RPBE at r2SCAN's lattice run on zinc blende CdTe in F-43m, Na(Cd)-Ag(Cd) complex, charge 0, Cs symmetry, local vibrational mode: the highest of 4 found about its light atoms (remark: may lie within the host's longitudinal optical band) finished: harmonic frequency calculated in the 64-atom host supercell with one k-point = 171 1/cm
HSE06 at r2SCAN's lattice run on CaF2 in Fm-3m, La on Ca's site next to O on F's site, charge 0, C3v symmetry, local vibrational mode: the only one, mainly a stretch of La-O finished: harmonic wavenumber = 554 1/cm